First-principles data

- rutile germanium oxide(1 0 0) surface in P4$_2$/mnm, 6.6 Å film: rigid-ion Morse (force field) surface energy σ 2.10 J m-2
- trigonal ordered HgSe$_{0.5}$Te$_{0.5}$(11$\bar{2}$0) surface in P3m1, 4.6 Å film: DFT-PBE surface energy σ 0.06 J m-2
- orthorhombic TiGeO$_4$(1 0 0) surface in Pmn2$_1$, 8.7 Å film: DFT-PBEsol surface energy σ 1.60 J m-2
- Al2PSb in R3m, (11-20) surface, 8.3 Å film: PBE+D3 (remark: doubtful: it includes the strain energy of another functional's geometry) surface energy σ 0.71 J m-2
- PtSn4 in Ccce, (001) surface, 6.4 Å film: PET-OMAD-S (machine-learned potential) surface energy σ 0.76 J m-2
- α-tungsten(1 1 0) surface, 6.8 Å film: DFT-PBE surface energy σ 3.37 J m-2 [experiment: W (Im-3m): mean surface energy 2.8 J/m² (crystal-vapor)]
- rock-salt potassium chloride(0 0 1) surface, 18.7 Å film: DFT (r2SCAN) (remark: doubtful: it includes the strain energy of another functional's geometry) surface energy σ 0.15 J m-2 [experiment: surface energy 0.11 J/m² ((001) face, extrapolated to 0 K, cleavage or contact angle)]
- orthorhombic PdNiGe$_2$ (palladium nickel germanide) in Pmn2$_1$, (1 0 0) surface plane, 7.1 Å film: MS2 (remark: doubtful: it includes the strain energy of another functional's geometry) surface energy σ 1.53 J m-2
- Sn2STe in Cm, (010) surface, 8.5 Å film: DFT-PBEsol surface energy σ 0.29 J m-2
- tetragonal ordered Sr$_{0.5}$Ca$_{0.5}$(1 0 1) surface in P4/mmm, 13.4 Å film: SCAN (remark: doubtful: it includes the strain energy of another functional's geometry) surface energy σ 0.46 J m-2
- tetragonal PdNiGe (palladium nickel germanide) in P4/nmm, (1 0 0) surface plane, 9.1 Å film: DFT-PBE surface energy σ 1.46 J m-2
- orthorhombic ordered In$_{0.5}$Al$_{0.5}$N(1 0 0) surface in Pmn2$_1$, 9.9 Å film: WC (remark: doubtful: it includes the strain energy of another functional's geometry) surface energy σ 1.60 J m-2
- MgGeN2 in P3m1, (11-20) surface, 12.8 Å film: DFT (r2SCAN) surface energy σ 1.17 J m-2
- AgAl in P-6m2, (11-20) surface, 4.5 Å film: PBE+D3(BJ) (remark: doubtful: it includes the strain energy of another functional's geometry) surface energy σ 1.41 J m-2
- bcc molybdenum(1 1 0) surface, 11.2 Å film: DFT (r2SCAN) (remark: doubtful: it includes the strain energy of another functional's geometry) surface energy σ 3.04 J m-2 [experiment: Mo (bcc, Im-3m): mean surface energy 2.2 J/m²]
- orthorhombic Na$_2$Au$_2$TeSe(0 1 0) surface in Amm2, 7.0 Å film: MACE-MPA-0 (machine-learned potential) (remark: doubtful) surface energy σ 0.22 J m-2
- tetragonal Ti$_4$CN$_3$(1 1 0) surface in P4/mmm, 10.6 Å film: WC (remark: doubtful: it includes the strain energy of another functional's geometry) surface energy σ 1.66 J m-2
- TaW in Cmmm, (100) surface, 9.7 Å film: DFT (r2SCAN) (remark: doubtful: it includes the strain energy of another functional's geometry) surface energy σ 3.70 J m-2
- orthorhombic tantalum(V) oxide (Ta$_2$O$_5$) in Pmmn, (0 1 0) surface plane, 19.5 Å film: DFT-PBEsol surface energy σ 0.77 J m-2
- CuPt-ordered InGaAs2 in R3m, (11-20) surface, 8.4 Å film: MACE-MPA-0 (machine-learned potential) surface energy σ 0.45 J m-2
- face-centered cubic lanthanum(0 0 1) surface, 10.3 Å film: RPBE (remark: doubtful: it includes the strain energy of another functional's geometry) surface energy σ 0.62 J m-2
- WMoN2 in Imm2, (100) surface, 4.3 Å film: PET-MAD-S 1.6 (machine-learned potential) surface energy σ 2.33 J m-2
- LiRuGa2 in Fm-3m, (110) surface, 10.7 Å film: DFT (LDA) (remark: doubtful: it includes the strain energy of another functional's geometry) surface energy σ 1.27 J m-2
- CuPt-ordered Ga$_{0.5}$Al$_{0.5}$As(11$\bar{2}$0) surface, 12.2 Å film: PBE+D3(BJ) (remark: doubtful: it includes the strain energy of another functional's geometry) surface energy σ 0.94 J m-2